Computed values

formula; space group; theory; result
rhombohedral ScRh4In3; No. 166; r²SCAN; bulk modulus 168 GPa
hexagonal Mg3La3IrPd2; No. 189; r2SCAN+rVV10; volume 23.3 Å³/atom